Computed values

Crystal, Symmetry, System, Functional, Result
KLa2NbO6, C2/m, at 300 K, DFT (r2SCAN), lattice thermal conductivity (kL) 3.9 W m⁻¹ K⁻¹; κL (isotopically pure) 3.9 W m⁻¹ K⁻¹; lattice contribution to the thermal conductivity with 100 nm grains 2.8 W m⁻¹ K⁻¹; lattice thermal diffusivity αL 1.8 mm²/s; CV/V 2.14 MJ/(m³ K); heat-capacity-weighted relative anharmonic linewidth (% of phonon frequency) 2.4
β-TaON, #14, -, DFT (r2SCAN), thermal expansion coefficient along the a axis at room temperature 4.2 10⁻⁶/K; axial thermal expansivity (1/b)(db/dT) at room temperature 4.0 10⁻⁶/K; axial thermal expansivity αc at room temperature 4.5 10⁻⁶/K